Relaxed structures from a DFT study of the reaction N2H4 → NHNH2* + H* (dissociative adsorption) on bare InP(110)

They can include metastable forms and reference structures, such as a clean host or a free molecule. Learned potentials proposed many of the starting structures, and made any amorphous part.

A slab (H4In30N2P30), relaxed in r2SCAN+rVV10 with the first 24 atoms held:
66
Lattice="12.4857 0 0 0 11.7716 0 0 0 25" pbc="T T F"
P 2.082 1.655 6
P 6.243 1.657 6.001
P 10.404 1.655 6
P 2.081 7.543 6.002
P 6.243 7.545 6.001
P 10.405 7.543 6.002
In 0 0.414 6.651
In 4.163 0.413 6.651
In 8.323 0.413 6.651
In 0 6.3 6.651
In 4.162 6.301 6.651
In 8.323 6.301 6.651
In 2.083 2.927 8.23
In 6.243 2.928 8.231
In 10.403 2.927 8.23
In 2.08 8.813 8.234
In 6.243 8.815 8.232
In 10.406 8.813 8.234
P 0 4.403 8.308
P 4.162 4.407 8.311
P 8.323 4.407 8.311
P 0 10.293 8.313
P 4.161 10.292 8.313
P 8.325 10.292 8.313
In 0.004 0.006 10.394
In 4.162 0.004 10.394
In 8.324 0.002 10.392
P 2.084 1.506 10.39
P 6.243 1.5 10.384
P 10.406 1.498 10.383
In 0 5.894 10.389
In 4.161 5.9 10.391
In 8.322 5.907 10.389
P 2.078 7.4 10.396
P 6.239 7.399 10.392
P 10.408 7.396 10.391
P 8.322 4.425 12.446
In 2.08 2.938 12.536
In 6.257 2.942 12.516
In 10.387 2.943 12.512
P 4.164 4.408 12.471
P 12.482 4.408 12.471
P 4.176 10.287 12.474
P 8.326 10.27 12.464
P 12.473 10.301 12.48
In 2.079 8.829 12.552
In 6.253 8.779 12.576
In 10.405 8.785 12.567
In -0.001 0.432 14.13
In 4.14 0.413 14.121
In 8.328 0.391 14.107
In 0 6.311 14.13
In 4.163 6.309 14.129
In 8.337 6.143 14.317
P 6.247 1.64 14.742
P 2.078 1.677 14.782
P 10.384 1.673 14.759
P 2.084 7.547 14.776
P 6.253 7.515 14.791
P 10.408 7.532 14.784
H 8.672 3.768 15.824
N 8.33 4.682 16.129
H 6.61 3.698 16.35
H 6.508 5.298 16.638
N 7.071 4.472 16.833
H 9 4.996 16.826

A slab (H4In30N2P30), relaxed in r2SCAN+rVV10 with the first 24 atoms held:
66
Lattice="12.4857 0 0 0 11.7716 0 0 0 25" pbc="T T F"
P 2.082 1.655 6
P 6.243 1.657 6.001
P 10.404 1.655 6
P 2.081 7.543 6.002
P 6.243 7.545 6.001
P 10.405 7.543 6.002
In 0 0.414 6.651
In 4.163 0.413 6.651
In 8.323 0.413 6.651
In 0 6.3 6.651
In 4.162 6.301 6.651
In 8.323 6.301 6.651
In 2.083 2.927 8.23
In 6.243 2.928 8.231
In 10.403 2.927 8.23
In 2.08 8.813 8.234
In 6.243 8.815 8.232
In 10.406 8.813 8.234
P 0 4.403 8.308
P 4.162 4.407 8.311
P 8.323 4.407 8.311
P 0 10.293 8.313
P 4.161 10.292 8.313
P 8.325 10.292 8.313
In 0 0.001 10.396
In 4.157 0.001 10.396
P 2.079 1.504 10.39
P 6.241 1.492 10.378
P 10.405 1.498 10.383
In 0.001 5.898 10.388
In 4.161 5.903 10.389
In 8.326 5.913 10.382
P 2.08 7.403 10.398
P 6.24 7.403 10.394
P 10.41 7.402 10.393
In 8.326 11.77 10.394
P 8.326 4.428 12.43
In 2.078 2.938 12.534
In 6.26 2.944 12.497
In 10.391 2.944 12.513
P 4.164 4.406 12.465
P 12.482 4.411 12.469
P 4.176 10.294 12.484
P 8.327 10.275 12.475
P 12.468 10.292 12.483
In 2.078 8.829 12.557
In 6.252 8.785 12.579
In 10.397 8.774 12.585
In 0.004 0.427 14.127
In 4.147 0.43 14.126
In 8.336 0.405 14.11
In 4.157 6.304 14.125
In 12.474 6.305 14.14
In 8.322 6.13 14.32
P 6.256 1.665 14.743
P 2.078 1.681 14.782
P 10.398 1.677 14.761
P 2.077 7.54 14.777
P 6.242 7.513 14.791
P 10.39 7.513 14.802
H 7.617 3.706 15.527
N 8.122 4.49 15.96
H 9.041 4.136 16.216
H 6.783 5.639 16.881
N 7.468 4.941 17.16
H 6.959 4.161 17.566

A slab (H4In30N2P30), relaxed in r2SCAN+rVV10 with the first 24 atoms held:
66
Lattice="12.4857 0 0 0 11.7716 0 0 0 25" pbc="T T F"
P 2.082 1.655 6
P 6.243 1.657 6.001
P 10.404 1.655 6
P 2.081 7.543 6.002
P 6.243 7.545 6.001
P 10.405 7.543 6.002
In 0 0.414 6.651
In 4.163 0.413 6.651
In 8.323 0.413 6.651
In 0 6.3 6.651
In 4.162 6.301 6.651
In 8.323 6.301 6.651
In 2.083 2.927 8.23
In 6.243 2.928 8.231
In 10.403 2.927 8.23
In 2.08 8.813 8.234
In 6.243 8.815 8.232
In 10.406 8.813 8.234
P 0 4.403 8.308
P 4.162 4.407 8.311
P 8.323 4.407 8.311
P 0 10.293 8.313
P 4.161 10.292 8.313
P 8.325 10.292 8.313
In 0.002 0 10.394
In 4.163 0.001 10.396
In 8.32 0.001 10.395
P 2.083 1.497 10.383
P 6.242 1.504 10.39
P 10.403 1.493 10.379
In 0.002 5.91 10.379
In 4.163 5.902 10.391
In 8.323 5.903 10.39
P 2.084 7.402 10.393
P 6.243 7.404 10.397
P 10.403 7.401 10.396
P 0.002 4.426 12.428
In 2.068 2.944 12.513
In 6.24 2.938 12.534
In 10.421 2.944 12.499
P 4.159 4.411 12.471
P 8.326 4.407 12.466
P 0.003 10.276 12.475
P 4.146 10.292 12.483
P 8.34 10.292 12.482
In 2.074 8.776 12.583
In 6.242 8.829 12.557
In 10.417 8.784 12.58
In 0.01 0.407 14.111
In 4.165 0.427 14.126
In 8.308 0.427 14.123
In 4.153 6.306 14.14
In 8.321 6.304 14.129
In 0.003 6.129 14.315
P 10.414 1.664 14.744
P 2.073 1.677 14.761
P 6.24 1.68 14.782
P 2.068 7.515 14.8
P 6.241 7.542 14.778
P 10.409 7.512 14.793
H 11.739 3.729 15.555
N 12.294 4.494 15.962
H 0.725 4.105 16.172
H 11.033 5.681 16.941
N 11.721 4.975 17.19
H 11.224 4.212 17.64

A slab (H4In30N2P30), relaxed in r2SCAN+rVV10 with the first 24 atoms held:
66
Lattice="12.4857 0 0 0 11.7716 0 0 0 25" pbc="T T F"
P 2.082 1.655 6
P 6.243 1.657 6.001
P 10.404 1.655 6
P 2.081 7.544 6.002
P 6.243 7.545 6.001
P 10.405 7.544 6.002
In 0 0.414 6.65
In 4.163 0.413 6.651
In 8.323 0.413 6.651
In 0 6.3 6.651
In 4.162 6.301 6.651
In 8.323 6.301 6.651
In 2.083 2.927 8.23
In 6.243 2.928 8.231
In 10.403 2.927 8.23
In 2.08 8.813 8.234
In 6.243 8.815 8.232
In 10.406 8.813 8.234
P 0 4.403 8.308
P 4.162 4.407 8.311
P 8.323 4.407 8.311
P 0 10.294 8.313
P 4.161 10.292 8.313
P 8.325 10.292 8.313
In 0.003 0.002 10.396
In 4.161 0.001 10.396
P 2.082 1.504 10.39
P 6.241 1.497 10.382
P 10.406 1.493 10.379
In 0.001 5.899 10.387
In 4.161 5.902 10.391
In 8.321 5.913 10.381
P 2.08 7.403 10.397
P 6.238 7.404 10.393
P 10.408 7.402 10.396
In 8.322 11.77 10.394
P 8.321 4.425 12.428
In 2.083 2.938 12.534
In 6.255 2.943 12.511
In 10.388 2.944 12.5
P 4.165 4.411 12.47
P 12.484 4.406 12.465
P 4.177 10.293 12.482
P 8.32 10.276 12.476
P 12.469 10.293 12.483
In 2.082 8.83 12.556
In 6.249 8.777 12.583
In 10.393 8.784 12.581
In 0.014 0.428 14.124
In 4.157 0.427 14.126
In 8.313 0.407 14.111
In 0.003 6.304 14.127
In 4.172 6.306 14.139
In 8.319 6.129 14.313
P 10.393 1.665 14.745
P 2.083 1.681 14.782
P 6.249 1.677 14.76
P 2.083 7.542 14.777
P 6.255 7.515 14.8
P 10.401 7.51 14.793
H 9.056 3.729 15.566
N 8.501 4.497 15.964
H 7.582 4.111 16.172
H 9.748 5.699 16.945
N 9.07 4.983 17.193
H 9.577 4.226 17.642

A slab (H4In30N2P30), relaxed in r2SCAN+rVV10 with the first 24 atoms held:
66
Lattice="12.4857 0 0 0 11.7716 0 0 0 25" pbc="T T F"
P 2.082 1.655 6
P 6.243 1.657 6.001
P 10.404 1.655 6
P 2.081 7.543 6.002
P 6.243 7.545 6.001
P 10.405 7.543 6.002
In 0 0.414 6.651
In 4.163 0.413 6.651
In 8.323 0.413 6.651
In 0 6.3 6.651
In 4.162 6.301 6.651
In 8.323 6.301 6.651
In 2.083 2.927 8.23
In 6.243 2.928 8.231
In 10.403 2.927 8.23
In 2.08 8.813 8.234
In 6.243 8.815 8.232
In 10.406 8.813 8.234
P 0 4.403 8.308
P 4.162 4.407 8.311
P 8.323 4.407 8.311
P 0 10.293 8.313
P 4.161 10.292 8.313
P 8.325 10.292 8.313
P 2.083 7.364 10.337
In 4.215 0.044 10.361
In 12.432 0.048 10.359
P 2.082 1.472 10.364
P 6.287 1.521 10.396
P 10.358 1.52 10.396
In 4.189 5.886 10.413
In 8.321 5.887 10.407
In 12.465 5.889 10.402
P 6.248 7.396 10.404
P 10.399 7.391 10.406
In 8.32 11.715 10.44
In 2.076 9.04 12.244
P 4.234 10.328 12.433
P 12.403 10.324 12.424
In 2.112 2.913 12.481
In 10.408 2.949 12.547
In 6.229 2.958 12.543
P 0.031 4.394 12.462
P 4.149 4.429 12.484
P 8.324 4.421 12.505
P 8.308 10.197 12.537
In 10.417 8.705 12.634
In 6.202 8.68 12.65
In 4.197 0.425 14.109
In 8.32 0.39 14.12
In 12.457 0.421 14.095
In 8.307 6.251 14.263
P 2.096 7.566 14.255
In 0.086 6.047 14.383
In 4.051 5.948 14.563
P 2.078 1.615 14.725
P 6.257 1.67 14.779
P 10.394 1.659 14.777
P 6.154 7.402 14.882
P 10.469 7.415 14.873
H 2.019 8.372 15.415
H 1.272 3.788 15.615
N 1.432 4.76 15.914
N 2.87 4.96 16.089
H 3.238 4.03 16.288
H 1.016 4.848 16.838

A slab (H4In30N2P30), relaxed in r2SCAN+rVV10 with the first 24 atoms held:
66
Lattice="12.4857 0 0 0 11.7716 0 0 0 25" pbc="T T F"
P 2.082 1.655 6
P 6.243 1.657 6.001
P 10.404 1.655 6
P 2.081 7.544 6.002
P 6.243 7.545 6.001
P 10.405 7.544 6.002
In 0 0.414 6.65
In 4.163 0.413 6.651
In 8.323 0.413 6.651
In 0 6.3 6.651
In 4.162 6.301 6.651
In 8.323 6.301 6.651
In 2.083 2.927 8.23
In 6.243 2.928 8.231
In 10.403 2.927 8.23
In 2.08 8.813 8.234
In 6.243 8.815 8.232
In 10.406 8.813 8.234
P 0 4.403 8.308
P 4.162 4.407 8.311
P 8.323 4.407 8.311
P 0 10.294 8.313
P 4.161 10.292 8.313
P 8.325 10.292 8.313
In 4.141 0.035 10.371
In 8.356 0.022 10.371
P 2.062 1.524 10.404
P 6.253 1.49 10.372
P 10.424 1.519 10.396
In 4.171 5.882 10.407
In 8.325 5.882 10.416
In 12.468 5.882 10.391
P 2.077 7.362 10.37
P 6.244 7.378 10.356
P 10.403 7.388 10.404
In 0.001 11.75 10.426
P 4.159 10.302 12.431
P 8.357 10.277 12.411
In 6.237 2.934 12.495
In 10.345 2.949 12.546
P 12.473 4.373 12.462
P 4.186 4.454 12.496
P 8.286 4.465 12.526
In 2.118 8.794 12.483
In 6.25 8.83 12.454
P -0.001 10.232 12.524
In 2.124 2.953 12.563
In 10.382 8.736 12.609
In 0.005 0.424 14.115
In 4.152 0.399 14.105
In 8.348 0.359 14.086
In 12.311 6.181 14.183
In 8.132 6.203 14.431
In 4.657 5.997 14.506
P 2.198 7.114 14.491
P 6.265 1.597 14.713
P 6.281 7.874 14.739
P 10.393 1.646 14.767
P 2.09 1.655 14.786
P 10.331 7.485 14.876
H 2.051 8.038 15.558
H 7.315 3.783 15.684
H 5.279 3.811 16.003
N 7.037 4.732 15.959
N 5.583 4.784 16.022
H 7.386 4.877 16.904
